Within HSE06+D3(BJ), cyclododecasulfur (elemental sulfur) (+1.5% equibiaxial strain in (001)) is found to have a theoretical band gap of 3.26 eV. When unstrained S (Fddd) is measured, the band gap is 2.65 eV (298 K).
VW8 (I4/mmm) was studied in BEEF-vdW, where its theoretical band gap equals 0.00 eV.
Within GFN1-xTB (tight binding), B₅N₃As₂ (Cm) (+2% equibiaxial strain in (001)) is found to have a theoretical band gap of 2.30 eV.
LiLaTi₂O₆ (R3) was studied in r2SCAN, where its theoretical band gap equals 3.06 eV.
Nb₂CoIrNi₈ (P4̄m2) (uniaxially strained by +0.8% along [100]) was studied in r2SCAN, where its theoretical band gap equals 0.00 eV.
Within SCAN, Sc5As4Se (Immm) is found to have a theoretical band gap of 0.00 eV.
YCu₂GeP (I4mm) was studied in HSE06, where its theoretical band gap equals 0.00 eV.
Ga4Al4P5As3 (Pmm2) was studied in PBEsol, where its theoretical band gap equals 1.30 eV.
Within HSE06, ordered Cd₀.₈Zn₀.₂S₀.₂Te₀.₂Se₀.₆ (C2) is found to have a theoretical band gap of 1.51 eV.
ordered Mg₀.₅Zn₀.₅Al₂O₄ (F4̄3m) (pressurized to 8 GPa) was studied in N12-SX, where its theoretical band gap equals 7.07 eV.
Within rev-vdW-DF2, ordered InSe₀.₅S₀.₅ (P3̄m1) is found to have a theoretical band gap of 0.42 eV.
Sc₄IrNi₂Zn (R3̄m) was studied in PBEsol, where its theoretical band gap equals 0.00 eV.
Rh2NiPtAl4 (Amm2) (at 10 GPa) was studied in r2SCAN, where its theoretical band gap equals 0.00 eV.
Rb3MnCl5 (I4/mcm) was studied in HISS, where its theoretical band gap equals 6.09 eV.
TiPt₂S₃Se₃ (P3m1) was studied in LDA, where its theoretical band gap equals 0.00 eV.
Within HISS+SOC, ordered TiV₂Mo₀.₅W₀.₅Ge₂ (Cm) is found to have a theoretical band gap of 0.00 eV.